diffusion of Mn along the Σ9 (221)[1-10] symmetric tilt grain boundary of fcc Cu
functional: GGA-PBEsol
remark: the same calculation in r2SCAN missed its lab check; may depend on the cell's width
migration barrier of the Mn interstitial or interstitialcy (along [1-10]): 0.49 eV
migration barrier of the Mn interstitial or interstitialcy (along [11-4]): 0.86 eV